Computed values

When Rh2Ti in Cmmm (+1% biaxial strain in the (001) plane, other dimensions held) is calculated with PET-OMAD-S (machine-learned potential) (remark: without LO-TO splitting), the highest zone-center phonon is 269 cm-1.

When GaPbTlF6 in P3 is calculated with HSE06 (remark: doubtful: it relaxed to a cell whose proportions differ from the given one's by over 8%; without LO-TO splitting), the highest zone-center phonon is 513 cm-1.

When CuAuCa4 in I422 is calculated with PBEsol (remark: without LO-TO splitting), the highest zone-center phonon is 194 cm-1.

We ran r²SCAN on CaF2-type CoSi2 (+2.25% shear strain between [110] and [001]) (remark: without LO-TO splitting) and found that its highest zone-center phonon is 354 cm-1.

When Ag5Cu2 in C2/m (on the lattice of Pt2Ag5) is calculated with PET-OMat-S (machine-learned potential) (remark: without LO-TO splitting), the highest zone-center phonon is 148 cm-1.

We ran BLYP on ordered Mg0.5Hg0.5F2 in P4/mmm (remark: without LO-TO splitting) and found that its highest zone-center phonon is 423 cm-1.

When InScS2 in R3m is calculated with PBEsol (remark: without LO-TO splitting), the highest zone-center phonon is 314 cm-1.

When MgSi4 in I4/m is calculated with MACE-MPA-0 (machine-learned potential) (remark: without LO-TO splitting), the highest zone-center phonon is 234 cm-1.

We ran MACE-MPA-0 (machine-learned potential) on WCl3 in R-3c (remark: without LO-TO splitting) and found that its highest zone-center phonon is 303 cm-1.

We ran PBEsol on MgZr2Al in P4/mmm (remark: without LO-TO splitting) and found that its highest zone-center phonon is 299 cm-1.

When GaFeMn2 in P4/mmm is calculated with HISS (remark: doubtful: it relaxed to a cell whose proportions differ from the given one's by over 8%; without LO-TO splitting), the highest zone-center phonon is 242 cm-1.

We ran PBEsol on Al5P2As2N in R3m (remark: without LO-TO splitting) and found that its highest zone-center phonon is 679 cm-1.

When B5PAsSb3 in R3m (+1.5% biaxial strain in the (10-10) plane, other dimensions held) is calculated with HSE06 (remark: without LO-TO splitting), the highest zone-center phonon is 742 cm-1.

When ordered CdS0.75Se0.25 in Cm is calculated with Stillinger-Weber (force field) (remark: without LO-TO splitting), the highest zone-center phonon is 376 cm-1.

We ran r²SCAN on ordered Mg0.8Zn0.2S0.6Se0.4 in R3m (remark: without LO-TO splitting) and found that its highest zone-center phonon is 402 cm-1.

We ran r²SCAN on Y2SnS4 in C2/m (remark: without LO-TO splitting) and found that its highest zone-center phonon is 293 cm-1.

When Al4ZnAs4S in R3m (+2.4% biaxial strain in the (0001) plane) is calculated with r²SCAN (remark: without LO-TO splitting), the highest zone-center phonon is 447 cm-1.

We ran r²SCAN on ordered Hf0.5Ti0.5B2 in P6/mmm (remark: without LO-TO splitting) and found that its highest zone-center phonon is 863 cm-1.

We ran r²SCAN on Ga2NP in P3m1 (remark: without LO-TO splitting) and found that its highest zone-center phonon is 644 cm-1.

We ran PET-OMat-S (machine-learned potential) on AuWHf2 in P4/mmm (remark: without LO-TO splitting) and found that its highest zone-center phonon is 161 cm-1.

When Ne in Pm-3n is calculated with SevenNet-l3i5+D3(BJ) (machine-learned potential) (remark: without LO-TO splitting), the highest zone-center phonon is 132 cm-1.

We ran r²SCAN on AlGa3N3Sb in Cm (-2.4% biaxial strain in the (001) plane) (remark: without LO-TO splitting) and found that its highest zone-center phonon is 608 cm-1.

When W2TaVC2 in Cm is calculated with PBEsol (remark: without LO-TO splitting), the highest zone-center phonon is 759 cm-1.

When GaMg2 in P4/nmm is calculated with PBEsol (remark: without LO-TO splitting), the highest zone-center phonon is 309 cm-1.